First-principles data

VMoC<sub>2</sub> (P4/mmm), under biaxial strain of +1.5% in the (110) plane
functional: PBE
(110) out-of-plane strain: -0.663 %